DFT results

Compound & System & Theory & Remark & Result \\
\hline
(0001) surface of β-Si3N4 with NH2 and NH coverages of 6.0 and 6.0 nm⁻² & surface N atom (bonded to 2 H and Si, and to Zn of the adsorbate; level with the adsorbate-free surface's top heavy atom) beside intact adsorbed ZnEt2, surface coverage 0.67 nm⁻² & PBEsol ΔSCF on r2SCAN+rVV10 geometries & its lab check passed, but had no case like this & N 1s BE (vs. E_vac of the adsorbate-free surface, one-point calibration to experiment) 402.36 eV; EB(N 1s) − EB(substrate N 1s) 1.81 eV \\
low-cristobalite SiO2 (101) facet terminated by single silanols at 4.9/nm² & N atom (in C4H14N3Zr; bonded to 2 C and Zr; one of 2 alike) of the adsorbed product of the step O-Zr(NMe2)3* + NH3 → O-Zr(NH2)(NMe2)2* + HNMe2 (earlier: Zr(NMe2)4 binds at O-H and loses NMe2 as HNMe2), surface coverage 0.61 nm⁻² & HSE06 ΔSCF on r2SCAN+rVV10 geometries & its lab check passed, but had no case like this; the product may have lower forms & N 1s BE (vs. E_vac of the adsorbate-free surface, one-point calibration to experiment) 403.04 eV \\